Computed values

When rhombohedral V3Cr3Ga2 (11-20) (space group R32, No. 155) (outermost layer V, subsurface Cr) is calculated with DFT (r2SCAN), the work function is 3.70 eV.
When monoclinic Ta2NiP (001) (space group P21/m, No. 11) (outermost layer Ta, subsurface P) is calculated with DFT (r2SCAN), the work function is 3.19 eV.
When orthorhombic TaNiP (001) (space group Pnma, No. 62) (outermost layer Ni, subsurface P) is calculated with DFT (r2SCAN), the work function is 4.67 eV.
We ran DFT (r2SCAN) on orthorhombic ScPtSi (100) (space group Pnma, No. 62) (outermost layer half a plane of Sc, subsurface PtSi) and found that its work function is 2.78 eV.
We ran DFT (r2SCAN) on orthorhombic ZrRhGe (101) (space group Pnma, No. 62) (outermost layer Ge, subsurface Zr) and found that its work function is 3.74 eV.
We ran DFT (r2SCAN) on tetragonal Ru2Sn3 (001) (outermost layer RuSn2, subsurface Ru) and found that its work function is 4.54 eV.
When the (0001) surface of RbAu5 (space group P6/mmm) (ending in RbAu2 over 3 Au) is calculated with DFT (r2SCAN), the work function is 2.88 eV.
When the (100) surface of Co21Ge2B6 (space group Fm-3m) (ending in half a plane of Ge over B) is calculated with DFT (r2SCAN), the work function is 4.60 eV.
We ran DFT (r2SCAN) on orthorhombic Y3Pd2Si3 (001) (space group Cmcm, No. 63) (outermost layer YSi, subsurface Y) and found that its work function is 3.38 eV.
We ran DFT (r2SCAN) on rhombohedral CaVO3 (01-12) (space group R-3c, No. 167) (outermost layer O, subsurface V) and found that its work function is 4.29 eV.
We ran DFT (r2SCAN) on rhombohedral Fe3Ni (10-11) (space group R-3m, No. 166) (outermost layer 2 Fe, subsurface FeNi) and found that its work function is 3.98 eV.
When hexagonal Zr6CuAs2 (11-20) (space group P-62m, No. 189) (outermost layer Zr, subsurface 2 Zr) is calculated with DFT (r2SCAN), the work function is 3.76 eV.